{"formula": "Ir(111), with a quarter layer of O in fcc hollows (2×2)", "case": "Sn atom (bonded to 4 Cl, and to Ir of the surface) of intact adsorbed SnCl4, coverage 0.98 per nm²", "xc": "r2SCAN+rVV10", "remark": "at best metastable, as a reacted form is lower", "shortest bond length Sn-Cl [Å]": 2.32, "longest bond length Sn-Cl [Å]": 2.71, "bond length Sn-Ir (to the surface) [Å]": 2.60, "height above the adsorbate-free surface's top heavy atom [Å]": 1.4}